Computed values

## Al2Te5 (C2/m)
r2SCAN with independent particles and HSE06's gap, where absorption reaches 1 per μm results
remark: by direct transitions alone, 0.49 eV above the indirect gap
threshold energy hν for an absorption coefficient of 1 per micron: 1.85 eV

## YTa7O19 (P-6c2)
r2SCAN with independent particles and HSE06's gap, where absorption reaches 1 per μm results
threshold energy hν for an absorption coefficient of 1 per micron: 4.95 eV

## stannite copper cadmium germanium selenide
r2SCAN with independent particles and HSE06's gap, where absorption reaches 1 per μm results
threshold energy hν for an absorption coefficient of 1 per micron: 0.95 eV

## Cu3ZnV4O14 (P1), gap: HSE06, wavelength: 589, thickness: 500
r2SCAN+U with independent particles and HSE06's gap, where absorption reaches 1 per μm results
remark: by direct transitions alone, 0.30 eV above the indirect gap
threshold energy hν for an absorption coefficient of 1 per micron: 3.65 eV

## BaSrFe4O8 (P-31m, trigonal), gap: HSE06, wavelength: 589, thickness: 200
r2SCAN+U with independent particles and HSE06's gap, where absorption reaches 1 per μm results
threshold energy hν for an absorption coefficient of 1 per micron: 4.76 eV

## Cu2CdSiTe4 (I-42m, tetragonal), gap: HSE06, wavelength: 589, thickness: 500
r2SCAN with independent particles and HSE06's gap, where absorption reaches 1 per μm results
threshold energy hν for an absorption coefficient of 1 per micron: 1.17 eV

## Ba5Nb4O15 (P-3m1, trigonal), gap: own, wavelength: 589, thickness: 500
r2SCAN with independent particles and r2SCANh's gap, where absorption reaches 1 per μm results
remark: 0.39 eV above the gap
threshold energy hν for an absorption coefficient of 1 per micron: 4.44 eV

## foordite tin niobate, gap: HSE06, wavelength: 589, thickness: 500
r2SCAN with independent particles and HSE06's gap, where absorption reaches 1 per μm results
remark: by direct transitions alone, 0.13 eV above the indirect gap
threshold energy hν for an absorption coefficient of 1 per micron: 2.67 eV

## BaCrO4 (barium chromate(VI)) (Pnma, orthorhombic), gap: HSE06, wavelength: 589, thickness: 500
r2SCAN with independent particles and HSE06's gap, where absorption reaches 1 per μm results
threshold energy hν for an absorption coefficient of 1 per micron: 4.42 eV

## Ni2V4O9 (Cc, monoclinic)
r2SCAN+U with independent particles and r2SCAN+U's gap, where absorption reaches 1 per μm results
threshold energy hν for an absorption coefficient of 1 per micron: 0.48 eV

## AgZn2InTe4 (I-4)
r2SCAN with independent particles and HSE06's gap, where absorption reaches 1 per μm results
threshold energy hν for an absorption coefficient of 1 per micron: 1.50 eV